Simulation summary

heavily doped GaAs (F-43m) with 3.7% substitution of Ga by Si ([Si] = 8.1×10²⁰ cm⁻³), neutral dopants in a periodic supercell, undoped r2SCAN lattice parameters, without SOC | HSE06 on r2SCAN geometries (remark: this method missed its lab check) | calculated dopant-induced band-gap change ΔE$_g$ between host-derived band edges: -0.158 eV
1.85 at.% Ga-substituted Ge (Fd-3m, impurity density 8.1×10²⁰ cm⁻³), neutral dopants arranged periodically, fixed undoped r2SCAN cell, without spin-orbit interaction, E$_c$ evaluated at L | TASK on r2SCAN geometries (remark: the same calculation in HSE06 missed its lab check; the band edge that is followed isn't the host's outermost in this method) | calculated dopant-induced band-gap change ΔE$_g$ between host-derived band edges: -0.043 eV
heavily doped SiGe (F-43m) with 0.926% substitution of Si by Al ([Al] = 2.2×10²⁰ cm⁻³), ordered alloy, neutral dopants in a periodic supercell, undoped r2SCAN lattice parameters, without SOC | DFT-r2SCAN (remark: the same calculation in HSE06 missed its lab check) | calculated dopant-induced band-gap change ΔE$_g$ between host-derived band edges: -0.021 eV
2H-MoS2 (P63/mmc) with P on 1% of the S sites (3.7×10²⁰ cm⁻³), bulk layered crystal, periodic array of neutral dopants, at the undoped r2SCAN+rVV10 lattice, no spin-orbit coupling | r2SCAN on r2SCAN+rVV10 geometries (remark: the same calculation in HSE06 missed its lab check) | calculated dopant-induced band-gap change ΔE$_g$ between host-derived band edges: -0.037 eV
bulk InAs (F-43m) in which Se substitutes for 6.25% of the As (N_Se = 1.1×10²¹ cm⁻³), regular array of uncharged dopant atoms, r2SCAN+rVV10-optimized cell of the undoped host, spin-orbit effects omitted | DFT-r2SCAN (remark: the same calculation in HSE06 missed its lab check) | calculated dopant-induced band-gap change ΔE$_g$ between host-derived band edges: -0.014 eV
ZnO (P63mc) with Br on 6.25% of the O sites (2.6×10²¹ cm⁻³), periodic array of neutral dopants, at the undoped r2SCAN lattice, no spin-orbit coupling | DFT-r2SCAN (remark: the same calculation in HSE06 missed its lab check) | calculated dopant-induced band-gap change ΔE$_g$ between host-derived band edges: -0.035 eV
Al-doped InGaZnO$_4$ (R3m, 6.25% of In sites, 7.7×10²⁰ cm⁻³), periodically doped crystal, Ga and Zn segregated by layer, neutral dopants, cell held at the pristine r2SCAN size and shape, no spin-orbit interaction | DFT-r2SCAN (remark: the same calculation in HSE06 missed its lab check) | calculated dopant-induced band-gap change ΔE$_g$ between host-derived band edges: 0.005 eV
As-doped 2H-MoSe$_2$ (P63/mmc) with 2.08% of Se sites substituted (6.7×10²⁰ cm⁻³), layered bulk, neutral dopants in a periodic supercell, undoped r2SCAN+rVV10 lattice parameters, without SOC | TASK on r2SCAN+rVV10 geometries (remark: the same calculation in HSE06 missed its lab check) | calculated dopant-induced band-gap change ΔE$_g$ between host-derived band edges: -0.064 eV
Hf-doped InGaZnO$_4$ (R3m, 6.25% of Zn sites, 7.7×10²⁰ cm⁻³), periodically doped crystal, Ga and Zn segregated by layer, neutral dopants, cell held at the pristine r2SCAN size and shape, no spin-orbit interaction | DFT-r2SCAN (remark: the same calculation in HSE06 missed its lab check) | calculated dopant-induced band-gap change ΔE$_g$ between host-derived band edges: 0.035 eV
heavily doped GaAs (F-43m) with 3.12% substitution of Ga by Cd ([Cd] = 6.9×10²⁰ cm⁻³), neutral dopants in a periodic supercell, undoped r2SCAN lattice parameters, without SOC | TASK on r2SCAN geometries (remark: the same calculation in HSE06 missed its lab check) | calculated dopant-induced band-gap change ΔE$_g$ between host-derived band edges: -0.071 eV
3C-SiC (space group F-43m) doped with 1.5×10²¹ cm⁻³ P occupying 3.12% of the Si sites, neutral dopants in a periodic supercell, undoped r2SCAN lattice parameters, without SOC | HSE06 on r2SCAN geometries (remark: this method missed its lab check) | calculated dopant-induced band-gap change ΔE$_g$ between host-derived band edges: -0.043 eV
0.781 at.% As-substituted Si (Fd-3m, impurity density 3.9×10²⁰ cm⁻³), neutral dopants in a periodic supercell, undoped r2SCAN lattice parameters, without SOC | DFT-r2SCAN (remark: the same calculation in HSE06 missed its lab check) | calculated dopant-induced band-gap change ΔE$_g$ between host-derived band edges: -0.015 eV
β-Ga$_2$O$_3$ (space group C2/m) doped with 1.6×10²¹ cm⁻³ Si (4.17% substitution on the Ga sublattice), ordered array of neutral impurities, 4 nearest-neighbor O, pure host's r2SCAN lattice, local symmetry C$_s$, spin-orbit coupling neglected | TASK on r2SCAN geometries (remark: the same calculation in HSE06 missed its lab check) | calculated dopant-induced band-gap change ΔE$_g$ between host-derived band edges: -0.042 eV
Ta-doped 2H-MoSe$_2$ (P63/mmc) with 2% of Mo sites substituted (3.2×10²⁰ cm⁻³), layered bulk, neutral dopants in a periodic supercell, undoped r2SCAN+rVV10 lattice parameters, without SOC | LAK on r2SCAN+rVV10 geometries (remark: the same calculation in HSE06 missed its lab check) | calculated dopant-induced band-gap change ΔE$_g$ between host-derived band edges: -0.023 eV
Tl-substituted InGaZnO$_4$ (R3m, 25% of the In sublattice, 3.1×10²¹ cm⁻³), periodically doped crystal, Ga and Zn segregated by layer, neutral dopants, cell held at the pristine r2SCAN size and shape, no spin-orbit interaction | HSE06 on r2SCAN geometries (remark: this method missed its lab check) | calculated dopant-induced band-gap change ΔE$_g$ between host-derived band edges: -0.284 eV
Bi-substituted 3C-SiC (F-43m, 1.56% of the Si sublattice, dopant concentration 7.6×10²⁰ cm⁻³), neutral dopants in a periodic supercell, undoped r2SCAN lattice parameters, without SOC | DFT-r2SCAN (remark: the same calculation in HSE06 missed its lab check) | calculated dopant-induced band-gap change ΔE$_g$ between host-derived band edges: 0.010 eV
bulk InAs (F-43m) in which Sc substitutes for 6.25% of the In (N_Sc = 1.1×10²¹ cm⁻³), regular array of uncharged dopant atoms, r2SCAN+rVV10-optimized cell of the undoped host, spin-orbit effects omitted | HSE06 on r2SCAN geometries (remark: this method missed its lab check) | calculated dopant-induced band-gap change ΔE$_g$ between host-derived band edges: 0.358 eV
4H-SiC (P63mc) doped with 3.8×10²⁰ cm⁻³ As (0.781% of the Si sublattice), neutral impurity under periodic boundary conditions, cubic-like (k) site surrounded by 4 C, site-symmetry group 3m, cell held at the undoped r2SCAN lattice, without spin-orbit coupling | DFT-r2SCAN (remark: the same calculation in HSE06 missed its lab check; another form is close in energy, and other methods may prefer it) | calculated dopant-induced band-gap change ΔE$_g$ between host-derived band edges: -0.021 eV
SiGe (F-43m) with B on 3.12% of the Ge sites (7.3×10²⁰ cm⁻³), ordered alloy, periodic array of neutral dopants, at the undoped r2SCAN lattice, no spin-orbit coupling | LAK on r2SCAN geometries (remark: the same calculation in HSE06 missed its lab check) | calculated dopant-induced band-gap change ΔE$_g$ between host-derived band edges: -0.019 eV
3C-SiC (space group F-43m) doped with 1.8×10²¹ cm⁻³ Te occupying 3.7% of the Si sites, periodic impurity array (q = 0), undoped r2SCAN latt. params., site sym. -43m, w/o SOC | DFT-r2SCAN (remark: the same calculation in HSE06 missed its lab check; another form is close in energy, and other methods may prefer it) | calculated dopant-induced band-gap change ΔE$_g$ between host-derived band edges: -0.134 eV
F-doped InGaZnO$_4$ (R3m, 1.56% of O sites, 7.7×10²⁰ cm⁻³), crystal with Ga and Zn in separate layers, periodic array of neutral dopants, site beside 1 Ga and 3 Zn, at the undoped r2SCAN lattice, site symmetry 3m, no spin-orbit coupling | LAK on r2SCAN geometries (remark: the same calculation in HSE06 missed its lab check; another form is close in energy, and other methods may prefer it) | calculated dopant-induced band-gap change ΔE$_g$ between host-derived band edges: 0.010 eV
2H-WSe$_2$:Nb (P63/mmc, 12.5% W-site substitution, [Nb] = 2.0×10²¹ cm⁻³), layered bulk, neutral dopants in a periodic supercell, undoped r2SCAN+rVV10 lattice parameters, without SOC | TASK on r2SCAN+rVV10 geometries (remark: the same calculation in HSE06 missed its lab check) | calculated dopant-induced band-gap change ΔE$_g$ between host-derived band edges: -0.109 eV
InAs (F-43m) with Si on 3.12% of the In sites (5.6×10²⁰ cm⁻³), periodic array of neutral dopants, at the undoped r2SCAN+rVV10 lattice, no spin-orbit coupling | TASK on r2SCAN geometries (remark: the same calculation in HSE06 missed its lab check) | calculated dopant-induced band-gap change ΔE$_g$ between host-derived band edges: -0.078 eV
InGaZnO4 (R3m) with Si on 11.1% of the Ga sites (1.4×10²¹ cm⁻³), crystal with Ga and Zn in separate layers, periodic array of neutral dopants, at the undoped r2SCAN lattice, no spin-orbit coupling | LAK on r2SCAN geometries (remark: the same calculation in HSE06 missed its lab check) | calculated dopant-induced band-gap change ΔE$_g$ between host-derived band edges: 0.015 eV